| crystal | system | functional | remark | result |
|---|---|---|---|---|
| an In vacancy near the interface of Al2O3 on In0.5Ga0.5As(110) | 7.0 Å into the In0.5Ga0.5As from interface 2, the lower (110) face of In0.5Ga0.5As against Al2O3, at a site bonded to 4 As | r²SCAN | one site in one model; one charge is only metastable; the defect moves or rebonds away from this site; the same calculation in HSE06 missed its lab check | transition level above valence band of In0.5Ga0.5As (+3/+1) -0.17 eV; transition level above valence band of In0.5Ga0.5As (+2/+1) -0.46 eV; transition level above valence band of In0.5Ga0.5As (+1/0) 0.46 eV; transition level above valence band of In0.5Ga0.5As (+1/-2) 0.21 eV |
| interstitial H near the pseudomorphic In0.5Ga0.5As/InP(001) interface | 3.1 Å deep on the In0.5Ga0.5As side of interface 1, q = +1 bonds to 1 As, q = -1 bonds to 1 Ga | r²SCAN | one site in one model; one charge is only metastable; the same calculation in HSE06 missed its lab check | transition level above valence band of In0.5Ga0.5As (+1/0) 0.82 eV |